DFT results

bare Cu(111), RuO4 adsorbed on a full inhibitor layer of methanethiol (bound by MeSH → CH3S* + ½ H2; 6.1 per nm²), 1.48 nm² cell | optB88-vdW//r2SCAN+rVV10 (remark: not checked against measurements; the adsorbed precursor is ionized, so this holds only at about one per cell) | adsorption energy for molecular (undissociated) adsorption, negative if favourable -0.94 eV
disordered RuO2 layer on Ru(0001), with 3.8 OH per nm² (a model of ruthenium's native oxide), HfCl4 adsorbed on a full inhibitor layer of aniline (bound by aniline + OH* → C6H6N* + H2O; 3.8 per nm²), less one molecule per cell,, 1.57 nm² cell | r2SCAN+rVV10 (remark: not checked against measurements; its electronic state is in doubt; one patch of a glass that a learned potential made) | adsorption energy for molecular (undissociated) adsorption, negative if favourable -1.59 eV
a-SiO2 with an OH site density of 4.1 sites/nm², (benzene)(1,3-cyclohexadiene)ruthenium adsorbed on a full inhibitor layer of (dimethylamino)trimethylsilane (bound by SiMe3(NMe2) + H* → SiC3H9* + C2H7N; 2.8 per nm²), lateral cell area: 1.45 nm² | r2SCAN+rVV10 (remark: not checked against measurements; one patch of a glass that a learned potential made; the slab has a lower form) | adsorption energy for molecular (undissociated) adsorption, negative if favourable -0.64 eV
clean (0001) surface of ruthenium, tricarbonyl(trimethylenemethane)ruthenium adsorbed on a full inhibitor layer of trichloro(propyl)silane (bound by Si(nPr)Cl3 → SiC3H7Cl* + 2 Cl*; 1.3 per nm²), less one molecule per cell,, lateral cell area: 1.57 nm² | rev-vdW-DF2//r2SCAN+rVV10 (remark: not checked against measurements) | adsorption energy for molecular (undissociated) adsorption, negative if favourable -3.24 eV
bare TiN(100), bis(ethylcyclopentadienyl)ruthenium adsorbed on a full inhibitor layer of butanal (bound by butanal → C4H7O* + ½ H2; 5.6 per nm²), 1.78 nm² cell | rev-vdW-DF2//r2SCAN+rVV10 (remark: not checked against measurements) | adsorption energy for molecular (undissociated) adsorption, negative if favourable -0.68 eV
a-Al2O3 with an OH site density of 7.2 sites/nm², MoO2Cl2 adsorbed on a full inhibitor layer of phenol (bound by phenol + OH* → C6H5O* + H2O; 3.6 per nm²), lateral cell area: 1.11 nm² | optB88-vdW//r2SCAN+rVV10 (remark: not checked against measurements; one patch of a glass that a learned potential made; the slab has a lower form) | adsorption energy for molecular (undissociated) adsorption, negative if favourable -0.69 eV
a-HfO2 with an OH site density of 6.7 sites/nm², bis(cyclopentadienyl)dimethylhafnium adsorbed on a full inhibitor layer of trimethoxy(propyl)silane (bound by Si(nPr)(OMe)3 + H* → SiC5H13O2* + CH4O; 2.5 per nm²), lateral cell area: 1.19 nm² | rev-vdW-DF2//r2SCAN+rVV10 (remark: not checked against measurements; one patch of a glass that a learned potential made) | adsorption energy for molecular (undissociated) adsorption, negative if favourable -0.60 eV
clean (110) surface of molybdenum, trimethylindium adsorbed on a full inhibitor layer of aniline (bound by aniline → C6H6N* + ½ H2; 2.6 per nm²), lateral cell area: 1.54 nm² | rev-vdW-DF2//r2SCAN+rVV10 (remark: not checked against measurements; its electronic state is in doubt) | adsorption energy for molecular (undissociated) adsorption, negative if favourable -0.66 eV
Cu2O(100) surface bearing 5.6 bridging OH groups per nm², representing the native oxide of copper, bis(tert-butylimido)bis(dimethylamido)molybdenum adsorbed, lateral cell area: 1.43 nm² | r2SCAN+rVV10 (remark: not checked against measurements) | adsorption energy for molecular (undissociated) adsorption, negative if favourable -1.35 eV
bare W(110), CF3C2H4SH adsorbed, 1.13 nm² cell | rev-vdW-DF2//r2SCAN+rVV10 (remark: this method missed its lab check on desorption) | adsorption energy for molecular (undissociated) adsorption, negative if favourable -1.72 eV
hydroxylated monoclinic ZrO2 (-111) surface with a bridging OH density of 4.5 nm⁻², bis(ethylcyclopentadienyl)ruthenium adsorbed on a full inhibitor layer of butanethiol (bound by BuSH + OH* → C4H9S* + H2O; 3.0 per nm²), lateral cell area: 1.33 nm² | ωB97M-V//r2SCAN+rVV10 (remark: not checked against measurements) | adsorption energy for molecular (undissociated) adsorption, negative if favourable -1.07 eV
NH2/NH-terminated amorphous Si3N4 (4.3 NH2/nm², 4.3 NH/nm²), MoO2Cl2 adsorbed on a full inhibitor layer of benzenethiol (bound by PhSH + NH2* → C6H5S* + NH3; 3.4 per nm²), less one molecule per cell,, lateral cell area: 1.16 nm² | optB88-vdW//r2SCAN+rVV10 (remark: not checked against measurements; one patch of a glass that a learned potential made; the slab has a lower form) | adsorption energy for molecular (undissociated) adsorption, negative if favourable -1.07 eV
a-TiO2 with an OH site density of 4.1 sites/nm², H2 adsorbed on a full inhibitor layer of trimethoxy(propyl)silane (bound by Si(nPr)(OMe)3 + H* → SiC5H13O2* + CH4O; 2.0 per nm²), lateral cell area: 1.46 nm² | r2SCAN+rVV10 (remark: this method missed its lab check on layers' densities and losses; one patch of a glass that a learned potential made) | adsorption energy for molecular (undissociated) adsorption, negative if favourable -0.11 eV
clean (0001) surface of cobalt, bis(cyclopentadienyl)cobalt adsorbed on a full inhibitor layer of (dimethylamino)trimethylsilane (bound by SiMe3(NMe2) → SiC5H14N* + ½ H2; 2.0 per nm²), lateral cell area: 1.47 nm² | r2SCAN+rVV10 (remark: not checked against measurements) | adsorption energy for molecular (undissociated) adsorption, negative if favourable -0.71 eV
a-Ta2O5 with an OH site density of 4.7 sites/nm², MoCl5 adsorbed on a full inhibitor layer of aniline (bound by aniline + OH* → C6H6N* + H2O; 3.9 per nm²), less one molecule per cell,, lateral cell area: 1.27 nm² | rev-vdW-DF2//r2SCAN+rVV10 (remark: not checked against measurements; one patch of a glass that a learned potential made; the adsorbed precursor is ionized, so this holds only at about one per cell; the slab has a lower form) | adsorption energy for molecular (undissociated) adsorption, negative if favourable -0.83 eV